Simulation summary

compound  method  remark  relative energy of substitutional O, referenced to the most stable O state there [eV]  ΔE(O_i) relative to the most stable O state there [eV]
O diffusion along the Σ7 (0001) twist grain boundary in hcp Ru  r2SCAN meta-GGA  this method missed its lab check  0.60  0.00
O diffusion along the Σ19 (116)[1-10] symmetric tilt grain boundary in bcc Mo  RPBE  the same calculation in r2SCAN missed its lab check  0.95  0.00